Simulation summary

Q: What does r²SCAN give for tetragonal BeGeAs2 [#122] (remark: without LO-TO splitting)?
A: The highest Γ-point phonon frequency is 543 cm-1.

Q: What does PET-MAD-S 1.6+D3(BJ) (machine-learned potential) give for tetragonal Li2CdSnTe4 [#82]?
A: The Voigt–Reuss–Hill shear modulus is 11.14 GPa, the Hill Young's modulus EH is 29.35 GPa, the elastic tensor component C11 is 34.89 GPa, the elastic tensor component C12 is 21.41 GPa, the elastic tensor component C13 is 22.94 GPa and the elastic tensor component C33 is 37.52 GPa.

Task: estimate the MS0 result for trigonal HgCd3SeTe3 [#156].
Answer: cell volume per atom 33 Å³ per atom

Task: estimate the r²SCAN result for KLaTi2O6 [C2/m] (-2% uniaxial strain along [010]).
Answer: lowest optical-branch frequency at the BZ center (negative for an imaginary mode) 45.80 cm-1, one-third of the trace of the high-frequency dielectric tensor 3.506 and static refractive index n(0) averaged over directions 1.873

Task: estimate the LDA result for tetragonal SnGe3 [#115] (sheared by +3.38% between the [110] and [001] axes).
Answer: density of states within about 0.2 eV of the Fermi energy 0.064 states/eV per atom, ΔE vs. the undeformed cell 4.138 meV atom⁻¹ and stress in shear 1.545 GPa

Q: What does MS2 give for tetragonal HfZr2Al [#123] (remark: doubtful)?
A: The ⟨vF⟩ is 2.811 10⁵ m/s.

Q: What does r2SCAN+D4 give for rhombohedral LiH [#160] (under biaxial strain of -4.5% in the (0001) plane, other dimensions fixed)?
A: The ΔE vs. the undeformed cell is 12.79 meV atom⁻¹ and the average in-plane stress (tensile positive) is -6.158 GPa.

Q: What does PBEsol give for trigonal Sr3Ti2ZrO9 [#164]?
A: The lowest optical-branch frequency at the BZ center (negative for an imaginary mode) is -35.00 cm-1, the one-third of the trace of the high-frequency dielectric tensor is 5.628, the static refractive index n(0) averaged over directions is 2.372 and the birefringence (ne − no) is -0.003.

Q: What does BLYP give for trigonal CoCu2In2 [#156]?
A: The cell volume per atom is 18 Å³ per atom.

Q: What does SevenNet-l3i5 (machine-learned potential) give for rhombohedral VGaF6 [#148] (biaxially strained by +0.75% in the (0001) plane) (remark: without LO-TO splitting)?
A: The highest Γ-point phonon frequency is 640 cm-1.

Task: estimate the HSE06 result for Cd2GeTe4 [I-4].
Answer: ρ 5.676 g/cm3, average distance from each atom to its closest neighbor 2.676 Å, lattice parameter a 6.188 Å, c lattice constant 12.34 Å and average of the 4 shortest interatomic distances from the Cd site 2.857 Å

Q: What does HSE06 give for rhombohedral CoIr3Sb4S4 [#146]?
A: The lowest optical-branch frequency at the BZ center (negative for an imaginary mode) is 109.2 cm-1.